Relaxed structures from a DFT study of interstitial Ta at the 90° Shockley partial in Si (Fd-3m)

They can include metastable forms and reference structures, such as a clean host or a free molecule. Learned potentials proposed many of the starting structures, and made any amorphous part.

The defect in the dipole's cell (Si576Ta, charge +2, net moment 3 μB), relaxed in r2SCAN:
577
Lattice="18.8433 -18.9121 -0.0004 21.0148 18.9121 -0.0003 0 0 15.3992" pbc="T T T"
Si 23.079 -12.996 0.043
Si 18.671 -12.201 0.041
Si 25.255 -12.169 0.034
Si 11.93 -9.844 0.034
Si 14.169 -9.045 0.001
Si 9.706 -5.787 0.049
Si 30.72 5.805 0.048
Si 26.257 9.06 0.001
Si 28.495 9.86 0.034
Si 15.185 12.162 0.039
Si 21.757 12.212 0.042
Si 17.354 13.006 0.047
Si 21.006 -16.152 0.105
Si 16.558 -15.345 0.096
Si 16.455 -12.986 0.05
Si 7.475 -6.654 0.054
Si 9.695 -3.371 0.069
Si 31.788 -2.874 0.132
Si 5.068 -2.749 0.112
Si 35.361 2.765 0.11
Si 8.646 2.893 0.128
Si 30.735 3.389 0.067
Si 4.34 3.564 0.103
Si 32.952 6.669 0.053
Si 23.972 12.999 0.051
Si 17.248 15.357 0.103
Si 23.871 15.359 0.096
Si 19.424 16.165 0.106
Si 37.95 -0.39 0.198
Si 2.482 0.403 0.199
Si 4.738 -0.394 0.265
Si 35.694 0.41 0.263
Si 31.375 -0.587 0.522
Si 9.089 0.615 0.534
Si 29.106 -0.51 1.404
Si 11.359 0.625 1.422
Si 15.743 -0.395 1.687
Si 22.411 -0.379 1.748
Si 18.005 0.397 1.748
Si 24.672 0.413 1.686
Si 26.227 -5.982 1.837
Ta 28.566 -5.232 1.831
Si 13.147 -3.473 1.822
Si 19.894 -3.537 1.823
Si 26.396 -3.545 1.8
Si 28.642 -2.755 1.794
Si 15.447 -2.74 1.815
Si 22.129 -2.727 1.812
Si 18.286 2.746 1.811
Si 24.973 2.758 1.816
Si 11.777 2.906 1.782
Si 27.274 3.488 1.823
Si 13.991 3.59 1.799
Si 20.521 3.553 1.823
Si 14.058 5.928 1.84
Si 21.932 -9.855 1.916
Si 15.293 -9.835 1.93
Si 28.519 -9.815 1.862
Si 17.525 -9.053 1.917
Si 24.14 -9.076 1.905
Si 30.796 -6.822 1.858
Si 17.555 -6.69 1.873
Si 24.042 -6.735 1.861
Si 13.084 -5.852 1.879
Si 19.787 -5.895 1.864
Si 20.632 5.911 1.864
Si 27.34 5.869 1.879
Si 16.262 6.7 1.863
Si 22.864 6.703 1.874
Si 9.685 6.781 1.858
Si 16.29 9.043 1.906
Si 22.9 9.066 1.918
Si 11.899 9.78 1.865
Si 25.131 9.849 1.93
Si 18.483 9.854 1.917
Si 17.695 -16.14 2.029
Si 19.892 -15.35 2.022
Si 13.093 -13.011 1.984
Si 19.782 -12.995 1.972
Si 15.32 -12.206 1.97
Si 21.981 -12.208 1.963
Si 10.815 -9.022 1.96
Si 10.827 -6.618 1.961
Si 32.948 -5.965 1.971
Si 6.319 -5.886 1.984
Si 32.87 -3.64 2.038
Si 6.245 -3.514 2.023
Si 8.465 -2.65 2.03
Si 35 -2.75 2.039
Si 31.963 2.67 2.031
Si 5.436 2.764 2.039
Si 34.186 3.53 2.023
Si 7.566 3.653 2.041
Si 7.505 5.984 1.967
Si 29.598 6.633 1.961
Si 29.611 9.038 1.96
Si 18.45 12.208 1.965
Si 25.108 12.219 1.97
Si 20.646 13.006 1.973
Si 20.537 15.361 2.023
Si 22.734 16.153 2.029
Si 1.412 -0.399 2.117
Si 39.019 0.413 2.117
Si 34.632 -0.404 2.214
Si 5.804 0.418 2.213
Si 8.085 -0.313 2.393
Si 32.354 0.333 2.399
Si 12.374 -0.306 3.417
Si 28.041 0.324 3.434
Si 25.746 -0.385 3.588
Si 14.667 0.404 3.587
Si 16.549 -3.537 3.747
Si 23.192 -3.521 3.741
Si 18.809 -2.747 3.744
Si 25.415 -2.728 3.738
Si 12.023 -2.647 3.739
Si 19.08 -0.396 3.68
Si 21.335 0.414 3.681
Si 14.999 2.747 3.716
Si 28.402 2.669 3.741
Si 21.609 2.764 3.744
Si 17.22 3.539 3.74
Si 23.869 3.553 3.747
Si 10.773 3.751 3.732
Si 18.634 -9.842 3.847
Si 25.221 -9.835 3.844
Si 20.85 -9.051 3.839
Si 27.427 -9.079 3.79
Si 27.401 -6.764 3.814
Si 14.196 -6.665 3.808
Si 20.867 -6.693 3.797
Si 16.45 -5.899 3.794
Si 23.078 -5.874 3.811
Si 29.658 -3.707 3.795
Si 17.327 5.895 3.783
Si 23.972 5.915 3.794
Si 10.781 6.055 3.772
Si 13.001 6.729 3.769
Si 19.54 6.7 3.794
Si 26.226 6.679 3.808
Si 13.014 9.049 3.79
Si 19.575 9.058 3.837
Si 15.207 9.831 3.834
Si 21.789 9.853 3.848
Si 16.558 -15.345 3.946
Si 16.455 -12.986 3.901
Si 23.079 -12.996 3.896
Si 18.671 -12.202 3.892
Si 25.255 -12.169 3.887
Si 11.93 -9.845 3.884
Si 14.169 -9.046 3.851
Si 7.475 -6.654 3.904
Si 29.704 -6.099 3.873
Si 9.705 -5.787 3.898
Si 9.695 -3.371 3.919
Si 30.733 3.387 3.92
Si 30.72 5.804 3.898
Si 32.951 6.668 3.903
Si 26.256 9.06 3.851
Si 28.495 9.86 3.884
Si 15.188 12.164 3.888
Si 21.757 12.212 3.892
Si 17.357 13.006 3.896
Si 23.972 12.999 3.901
Si 23.871 15.359 3.946
Si 21.006 -16.152 3.956
Si 31.799 -2.879 3.975
Si 5.067 -2.749 3.961
Si 37.95 -0.39 4.049
Si 2.481 0.403 4.049
Si 35.361 2.764 3.962
Si 8.647 2.893 3.978
Si 4.34 3.564 3.953
Si 17.248 15.357 3.955
Si 19.424 16.165 3.956
Si 4.738 -0.394 4.114
Si 35.695 0.409 4.117
Si 31.339 -0.603 4.386
Si 9.089 0.615 4.384
Si 29.069 -0.613 5.279
Si 11.359 0.625 5.272
Si 15.743 -0.396 5.536
Si 24.672 0.413 5.542
Si 22.41 -0.38 5.599
Si 18.004 0.397 5.599
Si 11.777 2.906 5.632
Si 13.991 3.591 5.649
Si 28.517 -9.814 5.722
Si 17.553 -6.691 5.724
Si 24.159 -6.702 5.721
Si 13.084 -5.853 5.728
Si 19.784 -5.897 5.719
Si 26.359 -5.909 5.711
Si 26.419 -3.577 5.665
Si 13.147 -3.473 5.672
Si 19.895 -3.538 5.673
Si 28.625 -2.887 5.674
Si 15.446 -2.74 5.665
Si 22.13 -2.729 5.666
Si 18.286 2.745 5.661
Si 24.973 2.757 5.665
Si 27.273 3.488 5.674
Si 20.521 3.553 5.673
Si 14.057 5.93 5.691
Si 20.632 5.911 5.714
Si 27.34 5.868 5.728
Si 16.261 6.701 5.713
Si 22.864 6.703 5.724
Si 9.685 6.783 5.709
Si 11.904 9.775 5.712
Si 13.092 -13.012 5.834
Si 19.784 -12.994 5.823
Si 15.319 -12.207 5.82
Si 21.982 -12.202 5.814
Si 15.292 -9.836 5.78
Si 21.941 -9.848 5.768
Si 17.524 -9.053 5.768
Si 10.815 -9.023 5.81
Si 24.138 -9.044 5.76
Si 30.794 -6.822 5.794
Si 10.826 -6.618 5.811
Si 32.955 -5.968 5.819
Si 6.319 -5.886 5.834
Si 7.505 5.983 5.819
Si 29.597 6.633 5.811
Si 16.287 9.045 5.757
Si 29.61 9.037 5.81
Si 22.9 9.065 5.767
Si 25.131 9.849 5.78
Si 18.482 9.854 5.767
Si 18.449 12.208 5.816
Si 25.108 12.219 5.82
Si 20.645 13.005 5.824
Si 17.695 -16.14 5.879
Si 19.892 -15.349 5.872
Si 32.866 -3.641 5.898
Si 6.244 -3.514 5.873
Si 34.996 -2.751 5.889
Si 8.465 -2.65 5.88
Si 31.961 2.665 5.88
Si 5.436 2.764 5.889
Si 34.183 3.528 5.873
Si 7.565 3.652 5.891
Si 20.536 15.36 5.873
Si 22.733 16.153 5.879
Si 1.411 -0.4 5.967
Si 39.019 0.413 5.967
Si 34.625 -0.405 6.064
Si 5.804 0.418 6.063
Si 8.084 -0.314 6.243
Si 32.345 0.327 6.244
Si 12.373 -0.306 7.267
Si 28.045 0.323 7.272
Si 25.751 -0.388 7.439
Si 14.667 0.404 7.436
Si 19.08 -0.397 7.53
Si 21.335 0.413 7.531
Si 27.415 -9.057 7.642
Si 20.879 -6.692 7.644
Si 27.419 -6.739 7.626
Si 29.629 -6.042 7.644
Si 16.449 -5.9 7.644
Si 23.091 -5.884 7.636
Si 29.658 -3.74 7.602
Si 16.548 -3.538 7.596
Si 23.194 -3.528 7.593
Si 18.808 -2.748 7.594
Si 25.411 -2.729 7.577
Si 12.023 -2.647 7.589
Si 14.999 2.747 7.565
Si 28.401 2.663 7.589
Si 21.609 2.763 7.594
Si 17.22 3.539 7.59
Si 23.869 3.553 7.597
Si 10.773 3.75 7.583
Si 17.327 5.895 7.633
Si 23.971 5.915 7.643
Si 10.78 6.055 7.623
Si 12.999 6.73 7.62
Si 19.54 6.7 7.644
Si 13.009 9.051 7.647
Si 23.079 -12.997 7.745
Si 18.67 -12.201 7.741
Si 25.252 -12.167 7.736
Si 11.929 -9.845 7.734
Si 18.635 -9.842 7.697
Si 25.22 -9.834 7.688
Si 14.168 -9.046 7.7
Si 20.849 -9.049 7.687
Si 14.195 -6.666 7.658
Si 9.705 -5.787 7.748
Si 30.72 5.802 7.748
Si 26.226 6.678 7.658
Si 19.574 9.058 7.687
Si 26.256 9.059 7.7
Si 15.203 9.832 7.685
Si 21.788 9.852 7.698
Si 28.495 9.86 7.734
Si 15.184 12.165 7.747
Si 21.757 12.211 7.742
Si 17.353 13.006 7.747
Si 21.005 -16.153 7.805
Si 16.557 -15.346 7.796
Si 16.455 -12.987 7.75
Si 7.475 -6.654 7.754
Si 9.694 -3.371 7.768
Si 31.781 -2.877 7.832
Si 5.067 -2.75 7.811
Si 35.36 2.763 7.811
Si 8.646 2.892 7.828
Si 30.73 3.386 7.768
Si 4.338 3.564 7.803
Si 32.95 6.669 7.753
Si 23.971 12.999 7.751
Si 17.246 15.357 7.805
Si 23.87 15.358 7.796
Si 19.422 16.165 7.806
Si 37.948 -0.39 7.898
Si 2.481 0.402 7.899
Si 4.737 -0.394 7.964
Si 35.691 0.408 7.965
Si 31.336 -0.599 8.233
Si 9.089 0.614 8.233
Si 29.066 -0.61 9.122
Si 11.359 0.624 9.122
Si 15.743 -0.395 9.386
Si 22.412 -0.382 9.448
Si 18.005 0.397 9.448
Si 24.673 0.414 9.386
Si 26.36 -5.922 9.537
Si 26.43 -3.585 9.499
Si 13.147 -3.473 9.522
Si 19.893 -3.539 9.522
Si 28.64 -2.889 9.488
Si 15.447 -2.74 9.515
Si 22.126 -2.73 9.511
Si 18.286 2.745 9.511
Si 24.973 2.758 9.515
Si 11.776 2.905 9.482
Si 27.274 3.488 9.521
Si 13.991 3.59 9.498
Si 20.521 3.552 9.522
Si 14.057 5.928 9.539
Si 15.292 -9.836 9.63
Si 21.942 -9.848 9.615
Si 28.518 -9.806 9.562
Si 17.524 -9.053 9.616
Si 24.137 -9.041 9.604
Si 30.75 -6.795 9.558
Si 17.555 -6.691 9.573
Si 24.157 -6.698 9.561
Si 13.083 -5.853 9.578
Si 19.787 -5.898 9.563
Si 20.632 5.911 9.564
Si 27.34 5.868 9.578
Si 16.261 6.701 9.563
Si 22.864 6.702 9.574
Si 9.683 6.789 9.557
Si 16.286 9.045 9.606
Si 22.899 9.065 9.617
Si 11.9 9.801 9.563
Si 25.131 9.848 9.63
Si 18.481 9.854 9.617
Si 17.694 -16.14 9.728
Si 19.892 -15.349 9.722
Si 13.092 -13.011 9.683
Si 19.783 -12.994 9.672
Si 15.319 -12.206 9.669
Si 21.981 -12.202 9.663
Si 10.814 -9.022 9.66
Si 10.826 -6.618 9.661
Si 32.922 -5.975 9.667
Si 6.319 -5.886 9.684
Si 32.865 -3.645 9.74
Si 6.244 -3.515 9.723
Si 34.993 -2.752 9.74
Si 8.465 -2.651 9.73
Si 31.961 2.667 9.729
Si 5.436 2.764 9.738
Si 34.183 3.529 9.722
Si 7.565 3.654 9.74
Si 7.505 5.985 9.666
Si 29.597 6.633 9.66
Si 29.61 9.037 9.66
Si 18.448 12.207 9.665
Si 25.107 12.219 9.67
Si 20.644 13.005 9.673
Si 20.534 15.36 9.723
Si 22.732 16.152 9.729
Si 1.411 -0.4 9.817
Si 39.019 0.412 9.816
Si 34.624 -0.406 9.913
Si 5.804 0.418 9.913
Si 8.084 -0.314 10.093
Si 32.345 0.331 10.089
Si 12.373 -0.306 11.116
Si 28.047 0.323 11.112
Si 25.753 -0.387 11.283
Si 14.667 0.405 11.287
Si 29.629 -6.041 11.447
Si 29.656 -3.738 11.428
Si 16.549 -3.537 11.447
Si 23.194 -3.527 11.437
Si 18.809 -2.747 11.443
Si 25.411 -2.728 11.403
Si 12.023 -2.647 11.439
Si 19.081 -0.397 11.379
Si 21.336 0.414 11.378
Si 14.999 2.748 11.415
Si 28.402 2.664 11.437
Si 21.609 2.764 11.443
Si 17.22 3.539 11.44
Si 23.87 3.553 11.446
Si 10.772 3.751 11.432
Si 18.635 -9.842 11.546
Si 25.22 -9.833 11.53
Si 27.415 -9.057 11.485
Si 14.169 -9.045 11.55
Si 20.849 -9.049 11.534
Si 14.195 -6.665 11.507
Si 20.878 -6.691 11.491
Si 27.419 -6.739 11.458
Si 16.449 -5.899 11.492
Si 23.09 -5.883 11.476
Si 17.327 5.895 11.482
Si 23.972 5.915 11.494
Si 10.78 6.056 11.469
Si 12.999 6.727 11.467
Si 19.54 6.7 11.494
Si 26.226 6.679 11.507
Si 13.01 9.046 11.48
Si 19.574 9.058 11.537
Si 15.202 9.832 11.536
Si 21.788 9.852 11.547
Si 16.558 -15.345 11.645
Si 16.455 -12.986 11.6
Si 23.079 -12.997 11.593
Si 18.671 -12.201 11.59
Si 25.252 -12.166 11.584
Si 11.93 -9.844 11.584
Si 7.475 -6.654 11.603
Si 9.705 -5.787 11.598
Si 9.694 -3.371 11.618
Si 30.73 3.389 11.615
Si 30.72 5.804 11.597
Si 32.951 6.669 11.602
Si 26.256 9.06 11.55
Si 28.495 9.86 11.584
Si 15.181 12.166 11.58
Si 21.757 12.211 11.592
Si 17.352 13.006 11.595
Si 23.971 12.999 11.601
Si 23.87 15.358 11.646
Si 21.005 -16.153 11.655
Si 31.78 -2.878 11.675
Si 5.067 -2.749 11.661
Si 37.95 -0.39 11.747
Si 2.481 0.402 11.748
Si 35.361 2.764 11.659
Si 8.646 2.892 11.677
Si 4.338 3.564 11.652
Si 17.245 15.357 11.654
Si 19.422 16.164 11.657
Si 4.737 -0.394 11.814
Si 35.695 0.409 11.81
Si 31.342 -0.6 12.079
Si 9.089 0.614 12.083
Si 29.072 -0.607 12.963
Si 11.359 0.624 12.971
Si 15.743 -0.395 13.236
Si 24.675 0.413 13.231
Si 30.797 -6.829 13.317
Si 26.417 -3.576 13.332
Si 28.624 -2.887 13.31
Si 22.413 -0.379 13.297
Si 18.005 0.397 13.298
Si 11.777 2.906 13.331
Si 13.991 3.591 13.349
Si 28.517 -9.811 13.402
Si 24.138 -9.043 13.448
Si 17.553 -6.69 13.422
Si 24.156 -6.701 13.401
Si 13.084 -5.852 13.428
Si 19.784 -5.896 13.407
Si 26.355 -5.908 13.361
Si 13.147 -3.472 13.372
Si 19.896 -3.538 13.372
Si 15.447 -2.74 13.365
Si 22.131 -2.727 13.357
Si 18.286 2.745 13.361
Si 24.974 2.758 13.365
Si 27.273 3.491 13.367
Si 20.521 3.553 13.372
Si 14.057 5.93 13.389
Si 20.632 5.911 13.414
Si 27.34 5.871 13.428
Si 16.261 6.701 13.412
Si 22.864 6.703 13.424
Si 9.684 6.784 13.406
Si 11.905 9.77 13.411
Si 13.093 -13.009 13.533
Si 19.784 -12.994 13.521
Si 15.32 -12.205 13.519
Si 21.982 -12.202 13.511
Si 15.293 -9.835 13.479
Si 21.941 -9.848 13.463
Si 17.525 -9.053 13.466
Si 10.815 -9.022 13.51
Si 10.827 -6.618 13.511
Si 32.949 -5.969 13.52
Si 6.319 -5.886 13.534
Si 7.505 5.983 13.514
Si 29.598 6.634 13.51
Si 16.286 9.044 13.454
Si 29.611 9.038 13.51
Si 22.9 9.065 13.467
Si 25.131 9.849 13.48
Si 18.481 9.854 13.467
Si 18.447 12.208 13.513
Si 25.108 12.219 13.52
Si 20.644 13.005 13.523
Si 17.695 -16.14 13.578
Si 19.892 -15.349 13.571
Si 32.86 -3.64 13.585
Si 6.244 -3.514 13.573
Si 34.993 -2.753 13.59
Si 8.465 -2.65 13.58
Si 31.964 2.674 13.575
Si 5.436 2.764 13.588
Si 34.186 3.532 13.571
Si 7.565 3.652 13.59
Si 20.536 15.36 13.572
Si 22.733 16.153 13.579
Si 1.411 -0.4 13.667
Si 39.019 0.413 13.666
Si 34.633 -0.405 13.76
Si 5.804 0.418 13.763
Si 8.085 -0.314 13.943
Si 32.358 0.341 13.925
Si 28.038 0.335 14.938
Si 12.373 -0.306 14.966
Si 25.749 -0.382 15.135
Si 14.667 0.404 15.136
Si 29.707 -6.097 15.207
Si 29.668 -3.723 15.229
Si 25.416 -2.726 15.244
Si 19.081 -0.396 15.229
Si 21.336 0.414 15.228
Si 27.426 -9.074 15.339
Si 27.397 -6.759 15.265
Si 20.867 -6.692 15.339
Si 16.45 -5.899 15.342
Si 23.077 -5.872 15.301
Si 16.549 -3.537 15.296
Si 23.193 -3.518 15.29
Si 18.81 -2.747 15.292
Si 12.023 -2.647 15.289
Si 14.999 2.747 15.265
Si 28.402 2.674 15.286
Si 21.609 2.764 15.293
Si 17.22 3.539 15.289
Si 23.87 3.553 15.296
Si 10.773 3.75 15.281
Si 17.327 5.895 15.332
Si 23.972 5.915 15.343
Si 10.781 6.055 15.319
Si 13 6.729 15.32
Si 19.54 6.7 15.343
Si 13.013 9.05 15.341
Si 18.634 -9.842 15.396
Si 25.221 -9.835 15.374
Si 20.85 -9.051 15.382
Si 14.196 -6.665 15.357
Si 26.226 6.679 15.358
Si 19.575 9.058 15.386
Si 15.206 9.83 15.387
Si 21.789 9.853 15.397
